Simulation summary

DFT-r2SCAN predicts that O5SeTi6 (#189) has an ω_max(Γ) of the simulation cell of 485.8 1/cm and a mixing enthalpy with respect to P-6m2 TiO and P-6m2 TiSe of 246.9 meV atom⁻¹.

DFT-r2SCAN gives As3Ga2In4PSb2 (#1) an ω_max(Γ) of the simulation cell of 332.9 1/cm and a mixing enthalpy with respect to Cm In2GaAs2Sb and Cm In2GaP2Sb of -1.251 meV atom⁻¹.

DFT-HSE06 predicts that In3GaAsP3 (Pm) has an ω_max(Γ) of the simulation cell of 351.1 1/cm and a mixing enthalpy with respect to Pmm2 In3GaP4 and Pmm2 In3GaAs4 of 4.282 meV atom⁻¹.

vdW-DF-cx predicts that Ag3Br3INa (#123) has an ω_max(Γ) of the simulation cell of 225.2 1/cm.

DFT-HSE06 predicts that Cs2I6MnSr (#225) has an ω_max(Γ) of the simulation cell of 133.8 1/cm and a maximum local spin moment of 4.710 μB.

DFT-HSE06 gives NaGaTe2 (I-42d) an ω_max(Γ) of the simulation cell of 212.9 1/cm.

DFT-HSE06 predicts that AlGaN5Sc3 (#1) has an ω_max(Γ) of the simulation cell of 655.5 1/cm and a mixing enthalpy with respect to I-4 GaAl4N5 and I-4 GaSc4N5 of 35.77 meV atom⁻¹.

DFT-PBEsol predicts that In5Mg3Pt4 (#215) has an ω_max(Γ) of the simulation cell of 236.9 1/cm.

WC gives SrCaHgGe (I-4m2) an ω_max(Γ) of the simulation cell of 174.1 1/cm.

DFT-HSE06 gives O2Zr (#12) an ω_max(Γ) of the simulation cell of 822.2 1/cm.

DFT-r2SCAN predicts that AlSn2GeC3N (Pm) has an ω_max(Γ) of the simulation cell of 727.2 1/cm and a mixing enthalpy with respect to Pm AlSn3C3N and Pm AlGe3C3N of 2.752 meV atom⁻¹.

r2SCAN+D3(BJ) predicts that Zr2Ti2Se3S5 (Cm) (remark: doubtful: the cells may differ in a second way, such as a distortion that only some of them made, so their differences needn't come from the stated change) has an ω_max(Γ) of the simulation cell of 350.2 1/cm.

DFT-HSE06 gives CuGaInLiTe4 (#82) an ω_max(Γ) of the simulation cell of 353.6 1/cm and a mixing enthalpy with respect to I-4 Cu2InGaTe4 and I-4 Li2InGaTe4 of 8.025 meV atom⁻¹.

PET-OMAD-S (machine-learned potential) predicts that TaW4 (#2) has an ω_max(Γ) of the simulation cell of 217.3 1/cm.

DFT-r2SCAN gives Mo3O12W (#8) an ω_max(Γ) of the simulation cell of 1027 1/cm.

r2SCAN+D3(BJ) gives Ag2ICl (P4/mmm) an ω_max(Γ) of the simulation cell of 154.9 1/cm.

DFT-r2SCAN gives rhombohedral double perovskite Ba2BiO6Sb an ω_max(Γ) of the simulation cell of 684.4 1/cm.

BEEF-vdW predicts that Br3SrTl (#161) has an ω_max(Γ) of the simulation cell of 135.3 1/cm.

DFT-HSE06 predicts that AuCrS2 (#166) (-1% biaxial strain parallel to (10-10)) has an ω_max(Γ) of the simulation cell of 449.4 1/cm, a maximum local spin moment of 2.953 μB, an E_strained − E_unstrained of 2.818 meV atom⁻¹ and a direction-averaged in-plane stress σ_ip (positive for tension) of -2.349 GPa.

DFT-HSE06 gives MgCdSe2 (I41/amd) an ω_max(Γ) of the simulation cell of 214.3 1/cm.

SevenNet-0 (machine-learned potential) gives AgAlCuGaO4 (#82) an ω_max(Γ) of the simulation cell of 702.9 1/cm.

DFT-r2SCAN gives AlLaLuO6Y (#146) an ω_max(Γ) of the simulation cell of 700.3 1/cm and a mixing enthalpy with respect to R-3 Y2LuAlO6 and R-3 La2LuAlO6 of 5.156 meV atom⁻¹.

MACE-MPA-0 (machine-learned potential) predicts that GeS2Se2Sn5Te2 (#8) has an ω_max(Γ) of the simulation cell of 201.8 1/cm.

DFT-r2SCAN gives Mn3S2Te2Zn (#6) ([001], [010] shear strain component = +3.6%) (remark: doubtful: the differences between the cells may be largely numerical noise or rounding) an ω_max(Γ) of the simulation cell of 314.5 1/cm.

DFT-r2SCAN predicts that AgAsN2 (#122) has an ω_max(Γ) of the simulation cell of 861.2 1/cm.

SevenNet-0 (machine-learned potential) gives NiPdV4 (#10) an ω_max(Γ) of the simulation cell of 243.9 1/cm.

DFT-r2SCAN gives TiSn3O8 (C222) an ω_max(Γ) of the simulation cell of 789.3 1/cm and a mixing enthalpy with respect to I41/amd TiO2 and I41/amd SnO2 of 16.95 meV atom⁻¹.

DFT-r2SCAN predicts that LaO9Sc5 (#8) has an ω_max(Γ) of the simulation cell of 674.8 1/cm.

DFT-r2SCAN predicts that Br4CsOV (#5) has an ω_max(Γ) of the simulation cell of 1068 1/cm.

SevenNet-l3i5 (machine-learned potential) gives Ga2NbNi2Ta (#115) an ω_max(Γ) of the simulation cell of 259.2 1/cm and a mixing enthalpy with respect to F-43m TaNiGa and F-43m NbNiGa of -2.104 meV atom⁻¹.

SevenNet-0 (machine-learned potential) gives Ag3CuSn2Y4 (#8) an ω_max(Γ) of the simulation cell of 169.3 1/cm.

DFT-HSE06 predicts that CsKPtC2 (P3m1) has an ω_max(Γ) of the simulation cell of 1895 1/cm.